1. tetragonal Y$_2$CuAg$_3$ (P4mm): r2SCAN unscreened plasma energy of the conduction electrons 4.26 eV, lowest principal unscreened plasma frequency 3.64 eV, position of the lowest plasmon resonance 10.50 eV, solar absorptivity of the opaque material 48 %, luminous transmittance of a 10 nm thick film 26 %, spectral extent of optical hyperbolicity 0.00 eV